{"formula": "Al3BP4", "sg": "Pmm2", "xc": "HSE06", "calculated energy gap [eV]": 1.71}
{"formula": "GaAlB2As2P2", "sg": "Pm", "xc": "DD-r²SCANH", "calculated energy gap [eV]": 1.05}
{"formula": "B₂PAs", "sg": "P4̄m2", "case": "at 16 GPa", "xc": "PBEsol", "calculated energy gap [eV]": 0.81}
{"formula": "ordered Mg₀.₄Zn₀.₆Te", "sg": "R3m", "xc": "HSE06", "calculated energy gap [eV]": 2.37}
{"formula": "Fe₂InB₂", "sg": "Cmmm", "xc": "r²SCAN+SOC", "remark": "not the ground state", "calculated energy gap [eV]": 0.00}
{"formula": "In₂SnI₄", "sg": "C2/m", "case": "at 2 GPa", "xc": "r²SCANh+SOC", "calculated energy gap [eV]": 0.93}
{"formula": "VFeSb", "sg": "P63/mmc", "xc": "HSE12", "calculated energy gap [eV]": 0.00}
{"formula": "CsGdS₂", "sg": "P6₃/mmc", "xc": "HSE06", "calculated energy gap [eV]": 2.91}
{"formula": "Zr₂TiNbGe₂", "sg": "P4̄m2", "xc": "HSE06", "calculated energy gap [eV]": 0.00}
{"formula": "ZnHgAl", "sg": "P4/nmm", "xc": "r²SCAN", "calculated energy gap [eV]": 0.00}
{"formula": "AgPbCl₃", "sg": "Pm", "xc": "HSE06", "calculated energy gap [eV]": 3.99}
{"formula": "Ga₅N₄", "sg": "R3̄m", "xc": "LDA", "calculated energy gap [eV]": 0.00}
{"formula": "Y3Ru2Zn", "sg": "P4/mmm", "xc": "HSE06", "calculated energy gap [eV]": 0.00}
{"formula": "Mg4ZnTe5", "sg": "R3m", "xc": "PBEsol", "calculated energy gap [eV]": 1.55}
{"formula": "RbTl₂InBr₄", "sg": "P2/m", "xc": "optB88-vdW", "calculated energy gap [eV]": 2.03}
{"formula": "MgHfAg₄", "sg": "Cmmm", "case": "at 3 GPa", "xc": "HSE06", "calculated energy gap [eV]": 0.00}